Computed values

We ran PET-MAD-S 1.6 (machine-learned potential) on ordered Y3CdAl0.5Ga0.5S7 (space group P3) and found that its shear modulus (Hill average) is 34.11 GPa, its Young's modulus (Hill average) is 85.36 GPa, its highest zone-centre vibration of the computed cell is 462.6 cm⁻¹, its energy of mixing from Y3CdAlS7 and Y3CdGaS7 in the P63 structure is -0.025 meV/atom, its Poisson's ratio (Hill average) is 0.251 and its longitudinal speed of sound in a polycrystal is 4.928 km/s.
We ran PBE on a germanium atom occupying a manganese lattice site (site 2 of 2) in Li2Mn3NbO8 (space group C2/m) (1 in 6) and found that its calculated widest gap near the Fermi level is 0.813 eV and its calculated gap between filled and empty levels is 0.000 eV.
We ran r²SCAN+rVV10 on a sheet of VSn2S3Se3 (space group Cm) (1 layer) (remark: doubtful: the gap is so narrow that the bands may be crossed or inverted) and found that its calculated band gap is 0.10 eV.
We ran PW91 on FeNiB (010) (space group Ima2) (10.0 Å film) and found that its density of states within about 0.2 eV of the Fermi level is 0.831 states/eV per atom, its spin polarisation near the Fermi level is -42.62 % and its largest spin moment on one atom is 2.511 μB.
When a chlorine atom occupying an oxygen lattice site in VO2(R) (1 in 16) is calculated with PBEsol, the density of states within about 0.4 eV of the Fermi level is 0.520 states/eV per atom, the spin polarisation near the Fermi level is 58.90 %, the net spin moment of the cell is 6.998 μB and the largest spin moment on one atom is 0.903 μB.
In the lab, the (110) surface of GaSb (F-43m) shows an electron affinity of 4.06 eV (single crystal, (110) face, photoelectric threshold minus gap). When GaSb-I (110) (8.8 Å film) is calculated with PBE, the electron affinity is 4.01 eV.
When rock-salt MgS (001) (space group Fm-3m) (15.5 Å film) is calculated with r2SCAN, the electron affinity is 2.27 eV.
We ran PBEsol on HfWN2 (11-20) (space group P-6m2) (5.8 Å film) and found that its mean distance to the nearest neighbour is 2.081 Å, its distance between the film's outermost nuclei is 4.489 Å and its shortest distance between two atoms is 1.998 Å.
When In3As2Sb (100) (space group I-4m2) (6.6 Å film) is calculated with PW91 (remark: doubtful: it includes the strain energy of another functional's geometry), the surface energy is 0.44 J/m².
When a neutral As interstitial in In2Ga2PAs3 (space group R3m) (32-atom cell) is calculated with PBEsol, the largest shift of a host atom is 1.412 Å.
We ran PBEsol on a neutral missing tantalum atom in ordered TaAs0.5P0.5 (space group P-6m2) (36-atom cell, from the pure elements) and found that its formation energy is 4.29 eV.
When GaAlO3 (space group R3c) is calculated with LDA, the volume is 8.9 Å³ per atom.
We ran PET-MAD-S 1.6 (machine-learned potential) on GaAlNP (space group P3m1) and found that its shear modulus (Hill average) is 59.29 GPa, its Young's modulus (Hill average) is 150.8 GPa, its elastic constant C11 is 176.3 GPa, its elastic constant C12 is 62.80 GPa, its elastic constant C13 is 65.68 GPa and its elastic constant C33 is 264.1 GPa.
When ZnCd2Sn3O6 (space group Cm) is calculated with PBE, the volume is 18.8 Å³ per atom.
When Sb2SSeTe (010) (space group P21/m) (4.1 Å film) is calculated with PBEsol, the electron affinity is 3.65 eV.
We ran PBE+D3 on Ag3AsO4 (space group P-43n) (remark: doubtful) and found that its density of states within about 0.4 eV of the Fermi level is 0.091 states/eV per atom.